DFT results

When the reaction Si-N + CH3OH → Si-OCH3 + H-N of one molecule with one Si-N bond in amorphous SiN:H containing 20 at.% hydrogen (modeled as Si$_{44}$N$_{62}$H$_{26}$) (averaged over 3 representative bonds) is calculated with PBE0-D3(BJ) on r²SCAN+rVV10 geometries (remark: barely checked against measurements; the glass is a bond-switching model; probably about 0.2 eV too low, to judge by coupled cluster on molecules; many such bonds gave no path; at some sites the attacked bond doesn't fully break; a higher saddle may lie on the way; at some sites it includes a lasting rearrangement of the glass), the E$_{TS}$ (vs. free gas + empty glass) is 2.63 eV.
When the gas-phase reaction NbCl4(OiPr) → NbCl4 + OiPr is calculated with PBE0-D3(BJ), the Nb-O bond distance to the departing ligand in the reactant complex is 1.828 angstrom, the summed Wiberg-Mayer bond order to the departing ligand is 1.18, the compliance-based force constant of the bond that breaks is 449 N/m, the q$_{Bader}$(LG), reactant (LG = leaving group) is -0.40 e and the vertical electronic dissociation energy (unrelaxed fragments) is 411 kJ mol⁻¹.
When an O atom (neighbours Ga at 1.88 Å (which has 4 O), In at 2.09 Å (5 O), In at 2.18 Å (5 O), In at 2.58 Å (6 O); 2.48 Å from the defect) at an O vacancy (charge +2; the missing O was bonded to 3 In; nearest metals In at 2.3 Å, In at 2.3 Å, In at 2.5 Å, In at 3.1 Å and In at 3.2 Å) in amorphous In-Ga-Zn oxide (In:Ga:Zn = 10:1:1) is calculated with LAK with a full core hole on r²SCAN geometries (remark: such values missed their lab check; a learned potential made the glass), the defect-induced shift of the same atom's O K-edge onset is -0.20 eV and the change in oxygen K-edge X-ray absorption centroid energy from that of the same atom without the defect is 0.02 eV.
When an O vacancy with 2 Al in place of 2 Hf beside it near the interface of monoclinic HfO2(001) on amorphous SiO2 (located in the monoclinic-phase HfO$_2$, 0.7 Å off interface #1) is calculated with HSE06 (remark: one site in one model), the M$_{tot}$ (spin) for charge state +2 is 0.00 Bohr magnetons.